Crystal  Symmetry  Theory  Result
C3 Nb3 Pd4  P4/nmm  r2SCAN  density 9.47 g/cm³; energy above competing phases 97 meV/atom; cohesive energy 6.21 eV/atom; states at Fermi level 0.61 per eV per atom
Bi1 Si3 Sn3  P21/c  r2SCAN  density 5.08 g/cm³; energy above competing phases 70 meV/atom; cohesive energy 3.65 eV/atom